formula  system  theory  remark  in-plane optical dielectric constant (perpendicular to c)  out-of-plane optical dielectric constant (parallel to c)
wurtzite AlN with Ti on 8.33% of the cation sites and C on 8.33% of the anion sites  stress-free, one quasi-random Al44Ti4C4N44 cell  DFT (LDA)  the same calculation in r2SCAN+rVV10 missed its lab check  5.02  5.40
wurtzite ZnO co-doped with Na (16.7% of cation sites) and Ga (16.7% of cation sites)  zero pressure, one Zn32Na8Ga8O48 SQS  r²SCAN+rVV10  this method missed its lab check  4.09  4.17
wurtzite AlN co-doped with Zn (25% of cation sites) and Mo (8.33% of cation sites)  zero pressure, one Al32Zn12Mo4N48 SQS  hybrid DFT (HSE06)  the same calculation in r2SCAN+rVV10 missed its lab check  5.20  5.42
wurtzite Ga0.75Sc0.25N doped with 25% Al on the cation sites  zero pressure, one Ga24Sc12Al12N48 SQS  DFT-PBEsol  the same calculation in r2SCAN+rVV10 missed its lab check  5.81  6.03
wurtzite Al0.75Sc0.25N with C on 2.08% of the anion sites and O on 2.08% of the anion sites  stress-free, one quasi-random Al36Sc12CN46O cell  DFT (LDA)  the same calculation in r2SCAN+rVV10 missed its lab check  5.17  5.54
titanium-doped wurtzite ZnO (2.08% of the cation sites) with 2.08% compensating cation vacancies  zero pressure, one Zn46TiO48 SQS  DFT (r2SCAN)  the same calculation in r2SCAN+rVV10 missed its lab check  4.27  4.34
wurtzite GaN co-doped with Be (16.7% of cation sites) and Ti (16.7% of cation sites)  zero pressure, one Ga32Be8Ti8N48 SQS  DFT (LDA)  the same calculation in r2SCAN+rVV10 missed its lab check  6.40  6.74
wurtzite GaN co-doped with Sr (4.17% of cation sites) and Ti (4.17% of cation sites)  zero pressure, one Ga44Sr2Ti2N48 SQS  DFT (r2SCAN)  the same calculation in r2SCAN+rVV10 missed its lab check  5.62  5.80
wurtzite AlN doped with 25% Dy on the cation sites  zero pressure, one Al36Dy12N48 SQS  DFT-PBEsol  the same calculation in r2SCAN+rVV10 missed its lab check  5.49  5.62
wurtzite AlN with Ca on 16.7% of the cation sites and Sn on 16.7% of the cation sites  stress-free, one quasi-random Al32Ca8Sn8N48 cell  r²SCAN+rVV10  this method missed its lab check  4.95  5.12
Sc-doped wurtzite AlN with Sc on 41.7% of cation sites, confined to alternate (0001) planes  unstrained Al28Sc20N48 supercell  r²SCAN+rVV10  this method missed its lab check  5.24  5.26
wurtzite AlN with Y on 16.7% of the cation sites  (0001) film at +3% biaxial strain, one quasi-random Al40Y8N48 cell  DFT (LDA)  the same calculation in r2SCAN+rVV10 missed its lab check  5.12  5.28